r2SCAN+rVV10 predicts that the band of the bend of CH bonded to three Si (mixed with the antisymmetric Si-C stretch of CH bonded to three Si; 11 modes per cell) on H-terminated 4H-SiC(000-1) (one H per surface C atom) (1.0 nm² supercell) has a lowest harmonic frequency in the band of 879 cm^-1 and a harmonic frequency ω of the band's highest-frequency mode of 909 cm^-1.
r2SCAN+rVV10 predicts that the band of the rock of CH3 bonded to O (6 modes per cell) at the reacting site after the step O-H* + Hf(OMe)4 → O-Hf(OMe)3* + MeOH on hydroxylated α-Al2O3(0001) (15.3 bridging OH/nm²) (1.4 nm² supercell) (remark: such values missed their lab check in r2SCAN+rVV10; the product may have lower forms) has a lowest harmonic frequency in the band of 1171 cm^-1 and a harmonic frequency ω of the band's highest-frequency mode of 1183 cm^-1.
r2SCAN+rVV10 predicts that the band of the Ga-F stretch of F bonded to Ga (3 modes per cell) on GaN(0001), with three F for every four top Ga atoms (1.0 nm² supercell) (remark: the slab has an unscreened polarization field) has a lowest harmonic frequency in the band of 643 cm^-1, a harmonic frequency ω of the band's highest-frequency mode of 660 cm^-1, a harmonic wavenumber for polarization perpendicular to the surface of 660 cm^-1 and a harmonic wavenumber ν̃ probed by an in-plane electric field of 644 cm^-1.
r2SCAN+rVV10 gives the band of the antisymmetric C-H stretch of CH3 bonded to C (mixed with the antisymmetric C-H stretch of CH3 bonded to N; 8 modes per cell) at the reacting site after the step Hf(NEtMe)4 → Hf(NEtMe)3* + NEtMe* on adsorbate-free Si(100) with tilted dimers in a p(2×2) arrangement (1.2 nm² supercell) (remark: the product may have lower forms) a lowest harmonic frequency in the band of 3067 cm^-1, a harmonic frequency ω of the band's highest-frequency mode of 3107 cm^-1, a harmonic wavenumber for polarization perpendicular to the surface of 3086 cm^-1 and a harmonic wavenumber ν̃ probed by an in-plane electric field of 3081 cm^-1.
r2SCAN+rVV10 predicts that the band of the umbrella of CH3 bonded to N (4 modes per cell) at the reacting site after the step N-H* + HfCp(NMe2)3 → N-Hf(C5H5)(NMe2)2* + HNMe2 on β-Si3N4(0001) with 6.0 NH2 and 6.0 NH per nm² (1.5 nm² cell) (remark: such values missed their lab check in r2SCAN+rVV10; the product may have lower forms) has a lowest harmonic frequency in the band of 1419 cm^-1 and a harmonic frequency ω of the band's highest-frequency mode of 1447 cm^-1.
r2SCAN+rVV10 predicts that the band of the rock of CH3 bonded to Si (mixed with the antisymmetric Si-C stretch of CH3 bonded to Si; the 3rd highest in wavenumber of 3 such; 3 modes per cell) at the reacting site after the step O-H* + SiMe3(NMe2) → O-SiMe3* + HNMe2 on hydroxylated bixbyite In2O3(111), with 3.4 bridging OH per nm² (1.8 nm² cell) (remark: such values missed their lab check in r2SCAN+rVV10; noisy force constants; the product may have lower forms) has a lowest harmonic frequency in the band of 664 cm^-1 and a harmonic frequency ω of the band's highest-frequency mode of 686 cm^-1.
r2SCAN+rVV10 gives the band of the Si-H stretch of SiH2 bonded to two O (2 modes per cell) at the reacting site after the step O-H* + O-SiH3* → (O)2SiH2* + H2 (earlier: SiH3(NiPr2) binds at O-H and loses NiPr2 as HNiPr2) on amorphous SiO2 with a surface OH density of 4.1 nm⁻² (1.5 nm² supercell) (remark: such values missed their lab check in r2SCAN+rVV10; one small patch, and a learned potential made the glass; the product may have lower forms) a lowest harmonic frequency in the band of 2283 cm^-1, a harmonic frequency ω of the band's highest-frequency mode of 2293 cm^-1, a harmonic wavenumber for polarization perpendicular to the surface of 2284 cm^-1 and a harmonic wavenumber ν̃ probed by an in-plane electric field of 2293 cm^-1.
r2SCAN+rVV10 gives the band of the rock of CH3 bonded to N (the 3rd highest in wavenumber of 3 such; 6 modes per cell) at the reacting site after the step Si-H* + Hf(NMe2)4 → Si-Hf(NMe2)3* + HNMe2 on Si0.5Ge0.5(100)-(2×1) at 1 ML H coverage (one H on each dimer atom) (1.2 nm² supercell) (remark: one random arrangement of the alloy; the product may have lower forms) a lowest harmonic frequency in the band of 1078 cm^-1 and a harmonic frequency ω of the band's highest-frequency mode of 1097 cm^-1.